With r2SCAN+rVV10, we obtain for rock salt AlN with Zn on 16.7% of the cation sites and Hf on 16.7% of the cation sites (stress-free, one quasi-random Al32Zn8Hf8N48 cell) (remark: this method missed its lab check) an energy relative to the wurtzite phase of 247.2 meV per formula unit.
Calculations on the reaction O-H* + Ru(tmm)(CO)3 → O-Ru(CO)3(tmm·H)* (Ru(tmm)(CO)3 = tricarbonyl(trimethylenemethane)ruthenium) at a full inhibitor layer of aniline (bound by aniline + OH* → C6H6N* + H2O; 4.2 per nm²), less one molecule per cell, on Cu2O(100) with 5.6×10¹⁴ cm⁻² bridging OH (copper native oxide model) (1.43 nm² supercell, gas pressure 10 Pa) with transition-state theory on HSE06-D3(BJ)//r2SCAN+rVV10 (remark: not checked against measurements; from a constrained structure, not a true saddle; with estimated vibrations) yield a log10 of the rate constant of the reaction from the adsorbed state in s⁻¹ (250 °C) of -6.7.
With LDA, we obtain for tetragonal (P42/nmc) Hf0.5Zr0.5O2 with Gd on 3.12% of the cation sites and Ta on 3.12% of the cation sites (stress-free, one quasi-random Hf15Zr15GdTaO64 cell) (remark: not checked against measurements) a shortest edge of the pseudocubic cell of 5.023 Å, a middle edge of the pseudocubic cell of 5.028 Å and a longest edge of the pseudocubic cell of 5.116 Å.
Calculations on polar orthorhombic HfO2 (space group 29) with a cation-site Si fraction of 6.25% (σ = 0, Hf30Si2O64 SQS (one configuration), homogeneous P reversal through P4_2/nmc) with r2SCAN+rVV10 (remark: this method missed its lab check; the tetragonal structure is distorted; real films switch at far lower fields) yield an intrinsic coercive field from the path's steepest slope (forward) of 11.4 MV/cm and an intrinsic coercive field from the path's steepest slope (backward) of 21.3 MV/cm.
With B2GP-PLYP-D3(BJ)//ωB97X-D3(BJ), we obtain for the gas-phase ion-pair formation e⁻ + SnHF2 → SnF2⁺ + H⁻ + e⁻ (remark: not checked against measurements) a thermochemical threshold energy at 0 K of 11.30 eV.
Calculations on the wet chemical oxidation of the Ga-As bond in GaAs (cluster model Ga(OH)2(H2O)-AsH2) by aqueous H2O2 (multistep oxidation in 1 M etchant with 2 extra explicit solvent waters) with ωB97M-V/SMD//B3LYP-D4 (remark: this method missed its lab check; probably too high, as this functional overestimates saddles with a long O-O bond; includes the metal's uptake of water; the metal may hold too few waters) yield a Gibbs energy of the first transition state relative to the separated reactants (As-O forms, O-O breaks and 2 H transfers, 25 °C) of 110.2 kJ/mol.
Calculations on Si-N bond breaking by H2O (H2SO4-assisted, aqueous, Si3N4 cluster model Si(NHSiH3)2F-NHSiH3) (microsolvated by 3 additional H2O, c(preassociated etchant) = 1 mol/L, associative path) with ωB97M-V/C-PCM//B3LYP-D4 (remark: this method missed its lab check) yield a Gibbs energy of the reactant complex relative to the separated reactants (25 °C) of 32.9 kJ/mol, a Gibbs energy of the first intermediate relative to the separated reactants (adduct, 25 °C) of 7.6 kJ/mol, a Gibbs energy of the second transition state relative to the separated reactants (H transfer, 25 °C) of 19.0 kJ/mol, a Gibbs energy of the second intermediate relative to the separated reactants (adduct, 25 °C) of 4.4 kJ/mol, a Gibbs energy of the third transition state relative to the separated reactants (Si-O forms, 25 °C) of 33.0 kJ/mol and a Gibbs energy of the third intermediate relative to the separated reactants (adduct, 25 °C) of -0.9 kJ/mol.
With HSE06 on r2SCAN geometries, we obtain for an O atom (bonded to 2 In, 1 Ga and 1 Zn; 3.24 Å from the defect) at an O vacancy holding two H (charge +2; as one H on metal and a hydroxyl; the missing O was bonded to 2 In and 2 Zn; nearest metals In at 2.0 Å, Zn at 2.5 Å, In at 2.8 Å, Zn at 3.1 Å and Zn at 3.5 Å) in amorphous In-Ga-Zn-O (In:Ga:Zn = 1:1:2) (remark: such values missed their lab check; a learned potential made the glass) a quadrupole coupling C_Q of ¹⁷O of 1.74 MHz.
With CCSD(T)//ωB97X-D3(BJ), we obtain for the gas-phase dissociation ScCl2(OMe) → ScCl(OMe) + Cl (remark: not checked against measurements) a bond dissociation energy at 0 K of 5.31 eV.
Calculations on the gas-phase dissociation AcOEt⁺ → OAc + C2H5⁺ (parent molecule: ethyl acetate) with ωB97M-V//ωB97X-D3(BJ) (remark: not checked against measurements) yield a dissociation energy at 0 K of 1.93 eV.
Calculations on the Si adatom on IrSi(011) (MnP prototype, Si-terminated) (most stable bulk-truncated termination) with r2SCAN + transition-state theory with r2SCAN vibrations (remark: this method missed its lab check on pure metals' adatoms; the perfect crystal would probably distort at 0 K; the crystal distorts easily, so it may depend on the cell) yield a log10 of the defect's own diffusion coefficient in cm²/s at 300 °C (across [100]) of -7.1.
With scalar-relativistic MP2, we obtain for an isolated pair of neutral Si and K atoms (lowest electronic state found, classical scattering by the repulsive part of the potential, by centre-of-mass energy) (remark: not checked against measurements) a momentum-transfer cross section (at 100 eV) of 3.41 Å², a momentum-transfer cross section (at 300 eV) of 1.83 Å², a momentum-transfer cross section (at 1000 eV) of 0.781 Å² and a momentum-transfer cross section (at 3000 eV) of 0.334 Å².